{"compound": "tetragonal Ti2La3N5", "space_group": "I4/mmm", "method": "r2SCAN meta-GGA", "magnetic moment per atom [μB/atom]": 0.00}
{"compound": "tetragonal MoMnN", "space_group": "P4/nmm", "method": "r2SCAN meta-GGA", "atomic volume [Å^3/atom]": 11.2}
{"compound": "triclinic FeSO4·5H2O(11-1) surface", "space_group": "P-1", "method": "r²SCAN+rVV10", "γ_surf [J m-2]": 0.43}
{"compound": "modderite (CoAs)", "method": "r2SCAN meta-GGA", "shear modulus [GPa]": 86, "Young's modulus (Y) [GPa]": 219}